Simulation summary

At the transition-state theory on HSE06-D3(BJ)//r²SCAN+rVV10 with a ωB97M-V cluster correction level, the reaction Si2Cl6(g) → Si2Cl5* + Cl* (dissociative adsorption) at the two atoms of one dimer (bare Si and bare Si) on otherwise Cl-terminated Si(001)-(2×1) (lateral cell size 2.36 nm²) (remark: r2SCAN+rVV10 missed its lab check on barriers) shows a log10(r/s⁻¹) per free site from the gas at 1 Torr and 400 °C of 0.5, a log10(r/s⁻¹) per free site from the gas at 1 Torr and 600 °C of 0.5, a log10(r/s⁻¹) per free site from the gas at 1 Torr and 800 °C of 0.5, a log10(r/s⁻¹) per free site from the gas at 1 Torr and 1000 °C of 0.5, a log10 of the first-order rate constant in s⁻¹ for barrier crossing from the adsorbed state at 400 °C of 7.1 and a log10 of the first-order rate constant in s⁻¹ for barrier crossing from the adsorbed state at 600 °C of 8.3.
At the transition-state theory on r²SCAN+rVV10 level, the etch step (*Ge)2GeF2 + HCl(g) → (*Ge)GeClF2 + *GeH (HCl breaking the Ge-Ge back bond; once the site has reacted with 1 F2) on F-Ge(100) surface (2×1, 1 F on each dimer atom) (1.28 nm² slab model) (remark: this method missed its lab check on barriers) shows a log10(r/s⁻¹) for barrier crossing per vacant site from the gas at 1 Torr and 25 °C of -17.6, a log10(r/s⁻¹) for barrier crossing per vacant site from the gas at 1 Torr and 250 °C of -9.0, a log10(r/s⁻¹) for barrier crossing per vacant site from the gas at 1 Torr and 600 °C of -4.2, a base-10 logarithm of the first-order rate constant in s⁻¹ for reaction of the adsorbed reactant at 25 °C of -12.7, a base-10 logarithm of the first-order rate constant in s⁻¹ for reaction of the adsorbed reactant at 250 °C of -1.9 and a base-10 logarithm of the first-order rate constant in s⁻¹ for reaction of the adsorbed reactant at 600 °C of 3.9.